Formula; Space group; Case; Functional; Remark; Result
H_i in amorphous InGaZnO4; -; 168-atom model no. 2, EF = E_CBM, chemical potential from ½H2; DD-PBE0; "a learned potential made the glass; the activation energy is too high, to judge by measurements"; E_form,min + E_mig (long-range), charge +1 0.67 eV
rocksalt GaN with O on 6.25% of the anion sites and compensating vacancies on 2.08% of the cation sites; -; Ga47N45O3 cell at its equilibrium lattice parameters; HSE06 on r2SCAN+rVV10 geometries; this method missed its lab check; computed band-gap energy (counting any defect levels) 2.03 eV
gas-phase reaction Si(OCH3)3(CH2CH2CH3) + cyclo[OSiH2OSiH2OSiH2] → Si(OCH3)2(CH2CH2CH3)(OSiH2OSiH2OSiH2OCH3); -; "second reactant: a molecular model of a siloxane ring of three Si; surface modeled: silica"; PBE0-D3(BJ)//ωB97X-D3(BJ); "not checked against measurements; a lower saddle may exist"; enthalpy of the singlet transition state for step 2 of 2 relative to the separated reactants at 298 K 30.7 kJ mol⁻¹
α-quartz SiO2; P3221; Zr on Si's site next to interstitial H, charge -1, atom: Zr with 1 H at 1.92 Å and 4 O at 1.96 to 2.00 Å, part of the defect; r2SCAN ΔSCF; such values missed their lab check, which had only other elements; "ΔEB(Zr 3d) relative to Zr_Si (q = 0) -1.73 eV; initial-state term of ΔEB(Zr 3d) (reference: Zr on the Si site, defect charge 0) -1.50 eV; final-state component of the Zr 3d CLS (vs. Zr_Si with q = 0) -0.23 eV"
WCl5 on (1×1)-H/Ru(0001), H at fcc sites; -; adsorbed without dissociation, 0.99/nm²; r2SCAN+rVV10; -; "minimum nonbonded Cl(ads)···Ru(surf) distance 3.54 Å; largest change in tungsten-chlorine bond length on adsorption 0.025 Å"
Si(111), with one H on each top Si atom, then modified (added H: 5.2 per nm²); -; recoil ejection of SiH3 from the surface, kick along the outward normal to the group SiH3 as a whole, which has 1 Si-Si bond to the surface and whose Si lies 0.55 Å below the highest atom, 1.15 nm² cell at 0 K, one trajectory after a recoil of 3.931 eV; r2SCAN molecular dynamics; -; "SiH3 height at 10.56 fs relative to its initial position 0.50 Å; SiH3 height at 23.3 fs relative to its initial position 1.02 Å; SiH3 height at 38.7 fs relative to its initial position 1.52 Å; SiH3 height at 58.5 fs relative to its initial position 2.00 Å; SiH3 height at 87.1 fs relative to its initial position 2.50 Å"
monoclinic HfO2; P21/c; Ru on Hf's site, charge -1, spin 1/2, about C1 symmetry, nucleus: Ru with 6 O at 1.99 to 2.23 Å, part of the defect and with the most spin; HSE; "not checked against measurements; the sign means little, as η is near 1"; "¹⁰¹Ru nuclear quadrupole coupling constant e²qQ/h 141 MHz; ηQ 0.90"
LaSi2 (ThSi2-type) (001) plane, Si-terminated, no roughness or adsorbates; -; slab cut with (Si) as the second layer, 1.09 Å beneath the top one, primitive surface mesh; r²SCAN; -; surface interlayer relaxation Δd12/d0 (negative for contraction) 12.4 %
alpha-alumina; -; copper substitutional on aluminum, charge-state-specific ground-state geometry; HSE; "the supercell may bias an open shell's anisotropy; not checked against measurements"; "P_min (q = -1, EF at VBM), lowest principal value of the elastic dipole tensor Pij (P > 0 for expansion) 1.9 eV; intermediate principal value of the force dipole tensor (elastic dipole, positive for dilation of the crystal) in the -1 charge state, EF at the valence band top 10.3 eV; maximum eigenvalue of the elastic dipole tensor Pij for q = -1 and EF = E_VBM (positive = expansive) 13.7 eV"
amorphous In2O3; -; O atom (neighbours In at 2.06 Å (which has 6 O), In at 2.11 Å (6 O), In at 2.17 Å (5 O)), defect-free, quenched sample 3, 1 eV broadening, energy scale calibrated to ZnO's measured peak; LAK with a full core hole on r2SCAN geometries; "such values missed their lab check; a learned potential made the glass"; "O K-edge absorption onset at a cross section of 0.25 Mb 530.98 eV; center of gravity of the O K-edge absorption from 528 to 548 eV 538.36 eV; O K-edge XANES peak energy (peak 1 of 3) 533.1 eV; energy of the 2nd of 3 maxima in the oxygen K-edge X-ray absorption spectrum 537.6 eV; energy of the 3rd of 3 absorption maxima at the oxygen K edge 540.2 eV"
tetragonal trinickel phosphide; -; r2SCAN-relaxed structure; HSE06 + Boltzmann transport with a constant relaxation time; "the same calculation in r2SCAN missed its lab check on Hall coefficients for a constant mean free path; so anisotropic that a polycrystal's value can lie far from the mean"; "weak-field ordinary Hall coefficient at 295 K with the magnetic field along the a axis 0.386 ×10⁻¹⁰ m³/C; normal Hall coefficient at 295 K in a weak magnetic field parallel to c (negative for n-type conduction) 1.40 ×10⁻¹⁰ m³/C; direction-averaged ordinary low-field Hall coefficient RH at 295 K (negative for electrons) 0.723 ×10⁻¹⁰ m³/C"
gas-phase silylation Ni(CH2CHCH2)Cp + Si2H6 → Ni(SiH3)Cp + SiH3CH2CHCH2; -; -; transition-state theory with Eckart tunneling on ωB97M-V//ωB97X-D3(BJ); "not checked against measurements; needs a change of spin, so may be far slower"; "log10(k∞/k_coll) at 100 °C on the singlet surface -12.4; log10(k∞/k_coll) at 200 °C on the singlet surface -10.9; log10(k∞/k_coll) at 300 °C on the singlet surface -10.0; log10(k∞/k_coll) at 400 °C on the singlet surface -9.2"